Within DFT-PBEsol, MgLa$_2$ (I4/mmm) is found to have a bulk modulus of 31 GPa.

NaBaTeF (P4/nmm) was studied in hybrid DFT (HSE06), where its formation energy equals -2.41 eV/atom.

Within DFT (LDA), Nb$_2$MoO$_6$ (P-31m) is found to have a density of states within about 0.2 eV of the Fermi level of 0.703 states/eV per atom.

Within hybrid DFT (HSE06), LiNbS$_3$ (R-3) is found to have a calculated smallest direct gap of 1.978 eV.

Within hybrid DFT (HSE06), ZrGe (F-43m) is found to have a calculated smallest direct gap of 0.561 eV.

Experiment gives NbSe2 (P63/mmc) a Debye temperature of 210 K. Within r²SCAN+D3(BJ), NbSe2 (Pa-3) is found to have a transverse speed of sound in a polycrystal of 2.319 km/s and an elastic Debye temperature of 279.5 K.

Experimentally, Li3N (P6/mmm) has a refractive index of 2.12 (at 589 nm, only one index listed). Within B1WC, Li$_3$N (Pm-3m) is found to have an onset of strong absorption (10 per μm) of 3.148 eV, a reflectance at 589 nm of 15.50 %, a refractive index at 589 nm of 2.299, an extinction coefficient at 589 nm of 0.000, a refractive index at 193 nm of 1.445 and an extinction coefficient at 193 nm of 1.122.

As measured, Ni3Fe (Pm-3m) has a saturation moment per atom of 1.22 μB (single crystal, 300 K, atomically ordered, volume magnetization). Within DFT-PBEsol, L12 Ni$_3$Fe is found to have a magnetic moment of 1.18 μB/atom.